Simulation summary

| Compound | Space group | System | Functional | Cell volume per atom [Å³ per atom] |
|---|---|---|---|---|
| hexagonal RhHfGe | P-62m | -1% biaxial strain parallel to (0001) | DFT (PBEsol) | 16 |
| hexagonal Ba3C | P63/mcm | +0.5% biaxial strain parallel to (0001) | PET-OMat-S (machine-learned potential) | 48 |